Simulation summary

formula & space group & system & method & remark & result \\
\hline
AlN & P6$_{3}$mc, no. 186 & substitutional In on the Al site at the (10$\bar{1}$0) IDB*, charge state 0 & DFT-r2SCAN & not checked against measurements & E$_{seg}$ at the site nearest the fault plane, negative for binding 0.087 eV; segregation energy at the lowest-energy site near the fault (negative = bound) -0.007 eV \\
a C dangling bond (backed by three Si) near the interface of Al2O3 on 4H-SiC(0001) & - & 0.9 Å into the 4H-SiC from interface 2, the C face, (000-1), of 4H-SiC against Al2O3, total charge +1, reaction: among the atoms of C-H + H in a bond of the channel, a step that breaks C-Si, C-H and Al-H and forms C-H and C-Al & HISS & one path at one site in one model; a more direct path may be much lower; the reactants have a lower arrangement; the same calculation in HSE06 missed its lab check & forward energy barrier 1.83 eV \\
the gas-phase dissociation InCl(OH)2 → InCl(OH) + OH & - & - & ωB97M-V//ωB97X-D3(BJ) & not checked against measurements & BDE(0 K) 3.50 eV \\
gaseous SiMe(NC4H8)⁺ & - & doublet, cation of: methyl(pyrrolidino)silicon & ωB97X-D3(BJ) & - & center-to-ligand Si-C separation 1.852 Å; Si–N separation 1.640 Å; angle C-Si-N 119 deg \\
vacancy-compensated Gd-doped ZrO$_{2}$ (monoclinic, P21/c) with 6.25% Gd on cation sites and 1.56% vacancies on O sites & - & σ = 0, single SQS configuration, Zr$_{30}$Gd$_{2}$O$_{63}$ & r²SCAN+rVV10 & not checked against measurements & tr(ε$_{∞}$)/3 4.80 \\
gas-phase dissociation MoCp(OH) → MoCp + OH & - & - & r²SCAN-D4//ωB97X-D3(BJ) & not checked against measurements & BDE(0 K) 5.23 eV \\
GaAs (F-43m) with Cd on 3.12% of the Ga sites (6.9×10²⁰ cm⁻³) & - & periodic array of neutral dopants, at the undoped r2SCAN lattice, no spin-orbit coupling & HSE06 on r²SCAN geometries & this method missed its lab check & doping-induced increase in optical bandgap 0.355 eV; hole Drude effective mass 0.408 mₑ; Drude plasma frequency 1.52 eV \\
H-terminated Si(001)-(2×1) with nonrebonded SB steps & - & reaction SiHCl(g) + H* → SiH2Cl* (insertion in a surface bond) at a surface Si atom at a step's edge, lateral cell area of 4.73 nm² & RPBE//r²SCAN+rVV10 & not checked against measurements & adsorption energy before reaction, E(adsorbed) − E(separated) -0.14 eV; reaction energy ΔE, separated reactants → product -1.54 eV \\
clean W(110) & - & reaction SiH4 → SiH3* + H* (dissociative adsorption), lateral cell area of 1.13 nm² & RPBE//r²SCAN+rVV10 & r2SCAN+rVV10 missed its lab check on barriers & activation energy with respect to the adsorbed reactant 0.03 eV; transition-state energy relative to the separated reactants -2.03 eV; reverse barrier 0.35 eV \\
clean TiN(100) surface & - & reaction HexSH → SH* + C6H13* (HexSH = hexanethiol), 1.16 nm² supercell, gas pressure 10 Pa & transition-state theory on r²SCAN+rVV10 & this method missed its lab check on sticking probabilities; crowded by its periodic images; the product can fall back, so it assumes a further step that takes 1 s; with estimated vibrations & log10 of the net rate per site in s⁻¹ at 150 °C, for this reaction in the absence of competing ones 1.8; log10 of the net rate per site in s⁻¹ at 250 °C, for this reaction in the absence of competing ones 1.6; log10 of the net rate per site in s⁻¹ at 350 °C, for this reaction in the absence of competing ones 0.8; log10 of the net rate per site in s⁻¹ at 450 °C, for this reaction in the absence of competing ones -1.0 \\
reaction Ta((CH3)3CN)(N(CH3)2)2N* → Ta((CH3)3CN)(N(CH3)2)N* + N(CH3)2* on N-terminated ε-TaN(10-11) & - & - & r²SCAN+rVV10//rev-vdW-DF2 & the same calculation in rev-vdW-DF2 missed its lab check & forward barrier E$_{a}$,fwd, referenced to the adsorbed reactant 0.31 eV \\
bare Ru(0001) & - & surface Ru atom (bonded to 9 Ru, and to Ti of the adsorbate; level with the adsorbate-free surface's top heavy atom; one of 2 alike) beside the adsorbed product of the step Ti(NMe2)3* → Ti(NMe2)2* + NMe2* (earlier: Ti(NMe2)4 dissociates at its bond to NMe2), coverage 0.99 per nm² & r²SCAN on r²SCAN+rVV10 geometries & the product may have lower forms & Ru Bader charge (ground state) -0.35 e; atoms-in-molecules (AIM) charge on Ru with the core vacancy present and its charge counted -0.59 e \\
(100) slab in vacuum with 4 cation layers cleaved from bulk α-PbO$_{2}$-type TiO$_{2}$ (space group Pbcn) & - & indices based on a 4.5 × 5.5 × 4.9 Å unit cell, bare surfaces & one-shot HSE06 on r²SCAN+rVV10 orbitals and geometries & not checked against measurements; these methods wrongly put other TiO2 phases below rutile & energy relative to bulk rutile (P42/mnm) 524.0 meV per cation; energy of the parent bulk crystal relative to bulk rutile (P42/mnm) -8.7 meV per cation \\
amorphous SiBCN with 8% H (modelled as Si28B24N54C8H10) & - & reaction Si-N + H2 → Si-H + H-N of one molecule with one Si-N bond, at one 1.75 Å bond picked as typical, with the attacked Si bonded to 4 N, and the leaving N to 1 B and 2 Si at angles of 109° and 129° to the bond & r²SCAN+rVV10 & this method missed its lab check on reaction energies; the glass is a bond-switching model; other bonds change too; this glass's gap and easiest reactions may be those of defects; the attacked bond doesn't fully break & reaction energy relative to the gas-phase molecule and the pristine glass (negative = exothermic) 1.95 eV \\
the reaction SiBr2CH3* → SiBrCH3* + Br* on Si-terminated TaSi2(10-12) & - & - & r²SCAN+rVV10//rev-vdW-DF2 & not checked against measurements & Δ$_{r}$E for separately adsorbed species -0.50 eV \\
Sn adatom on free-standing monolayer 2H-WSe$_{2}$ & - & - & DFT-HSE06 & not checked against measurements & charge-neutral formation energy, α-Sn reference 2.55 eV \\
isolated neutral Si–Tc diatomic system & - & lowest-energy state found, with respect to the isolated atoms & scalar-relativistic PBE0 & not checked against measurements & pair interaction energy at an interatomic distance of 1.8 Å -1.817 eV; pair interaction energy at an interatomic distance of 2 Å -3.378 eV \\
gaseous ZnCl2(CO) & - & name: carbonyldichlorozinc & ωB97M-V without VV10//ωB97X-D3(BJ) & - & electric dipole moment 2.43 D \\
gas-phase abstraction reaction of TiCl$_{4}$ with SiH$_{3}$ to give TiCl$_{3}$ and SiH$_{3}$Cl & - & - & r²SCAN-D4//ωB97X-D3(BJ) & the same calculation in ωB97M-V missed its lab check on transition metals' reaction enthalpies & ΔH$_{r}$(T = 298 K) -43.6 kJ mol⁻¹ \\
zinc-blende GaAs & - & Pt dopant on a Ga site (PtGa), total magnetization (μB): 1 for q = 0, 0 for q = -1 & DFT-r2SCAN & the spin is unsure; a lower electronic state was found; such energies were too low in their lab check & photon energy of vertical emission on electron capture at charge 0, if radiative 0.23 eV; vertical optical transition energy for electron ionization at q = -1 0.52 eV; vertical PL energy, valence band hole captured by the defect at q = -1 0.44 eV; vertical optical transition energy for hole ionization at q = 0 0.73 eV \\
the gas-phase reaction InCl2(NMe2) → InHCl2 + MeN=CH2 & - & - & CCSD(T)//PBE0-D3(BJ) & not checked against measurements & single-step barrier height in enthalpy at 298 K 163.9 kJ mol⁻¹ \\
Y$_{4}$PdGa$_{12}$ & Im$\bar{3}$m, no. 229 & r2SCAN-relaxed structure & r²SCAN + spin-orbit coupling & - & v$_{F}$ (Fermi-surface average) 6.84 ×10⁵ m/s \\
amorphous Al2SiO5 & - & reaction Al-O + H2O → Al-OH + H-O of one molecule with one Al-O bond, at one 1.7 Å bond picked for a low transition state and for a low product, with the attacked Al bonded to 4 O, and the leaving O to 2 Al at an angle of 126° to the bond & rev-vdW-DF2 on r²SCAN+rVV10 geometries & not checked against measurements; a learned potential made the glass; other bonds change too; the search is unsure in glasses with a metal & ΔE(free molecule + empty glass → pre-reaction complex) -1.06 eV \\
the reaction (CH3)3CN* + O* → CH3C(CH2)(CH3)N* + OH* on Mo(110) & - & - & optB88-vdW//rev-vdW-DF2 & the same calculation in rev-vdW-DF2 missed its lab check & E$_{a}$ relative to separately adsorbed reactants 1.66 eV \\
α-cristobalite SiO2(101) with 4.9 single silanols per nm² & - & etch step (*O)3ZrF + HF(g) → (*O)2ZrF2···*OH (HF adding across the Zr-O back bond; Zr in place of the reacting Si atom), 1.63 nm² cell & r²SCAN+rVV10 & this method missed its lab check on barriers; a lower adsorbed state, with the proton already passed, may exist; a lower path may exist & reaction barrier measured from the adsorbed initial state 0.38 eV \\
Si0.5Ge0.5(100)-(2×1), with one H on each dimer atom & - & surface Si atom (bonded to Si and 2 Ge, and to Hf of the adsorbate; 0.1 Å above the adsorbate-free surface's top heavy atom) beside the adsorbed product of the step Si-H* + Hf(NMe2)4 → Si-Hf(NMe2)3* + HNMe2, coverage 0.82 per nm² & PBEsol ΔSCF on r²SCAN+rVV10 geometries & its lab check passed, but had no case like this; one random arrangement of the alloy; the product may have lower forms & BE(Si 2p3/2) relative to E$_{vac}$ of the surface prior to adsorption (single-line experimental calibration) 103.71 eV; Si 2p3/2 relative binding energy (substrate line set to zero) -0.38 eV \\
the reactant complex of the gas-phase silylation RhCl(CO)2 + Si2H6 → Rh(SiH3)(CO)2 + SiH3Cl & - & singlet & PW6B95-D3(BJ)//ωB97X-D3(BJ) & not checked against measurements & enthalpy at 298 K with respect to the infinitely separated reactants -90.0 kJ mol⁻¹ \\
monoclinic HfO$_{2}$ (P21/c) alloyed with La and W at 12.5% and 6.25% of the metal sites, respectively & - & σ = 0, single SQS configuration, Hf$_{26}$La$_{4}$W$_{2}$O$_{64}$ & HSE06 on r²SCAN+rVV10 geometries & not checked against measurements; the monoclinic phase is strongly distorted & energy difference from the polar Pca2_1 phase, E − E(Pca2_1) -61.8 meV per formula unit \\
potarite (PdHg) & P4/mmm, no. 123 & r2SCAN-relaxed structure & r²SCAN + spin-orbit coupling & - & (ρ₀λ)_a, constant mean free path 15.6 ×10⁻¹⁶ Ω m²; ρ₀λ product along c (constant mean free path approximation) 9.38 ×10⁻¹⁶ Ω m²; product of bulk resistivity and electron mean free path ρ$_{0λ}$ (constant λ, conductivity averaged over directions) 12.8 ×10⁻¹⁶ Ω m² \\
a-In–Ga–Zn–O with cation ratio In:Ga:Zn = 1:3:6 & - & Zn atom (bonded to 4 O; 2.61 Å from the defect) at an O vacancy holding one H (charge -1; as H on metal; the missing O was bonded to 1 Ga and 2 Zn; nearest metals Ga at 1.5 Å, Zn at 1.7 Å, Zn at 1.8 Å, Zn at 2.7 Å and Ga at 3.3 Å) & DFT-r2SCAN & not checked against measurements; a learned potential made the glass; metals trap two of the electrons, and in HSE06 such forms are almost never as stable as charge +1; without the cell's charged background, about 0.2 eV higher per unit of positive charge; with the core hole its sign may differ & initial-state contribution to the Zn 1s binding energy shift from the average over Zn atoms in the defect-free film -0.15 eV; defect-induced initial-state shift in the Zn 1s binding energy of the same atom -0.29 eV \\
amorphous In-Ga-Zn oxide (In:Ga:Zn = 4:2:3) & - & O atom (bonded to 2 In and 1 Zn; to 2 In and 2 Zn without the defect; 3.93 Å from the defect) at interstitial H (charge -1; as a hydroxyl; nearest metals Zn at 2.3 Å, Zn at 2.3 Å, Zn at 2.5 Å, In at 2.7 Å and In at 3.1 Å) & DFT-r2SCAN & such values missed their lab check; a learned potential made the glass; it may ionize in a larger cell; metals trap two of the electrons, and in HSE06 such forms are almost never as stable as charge +1 & ¹⁷O NMR quadrupolar coupling parameter C_Q 4.96 MHz; EFG tensor asymmetry 0.28 \\
gaseous InMe2(thf) & - & name: dimethyl(tetrahydrofuran)indium & ωB97M-V//ωB97X-D3(BJ) & not checked against measurements & AEA (anion consists of loosely bound fragments) 1.02 eV \\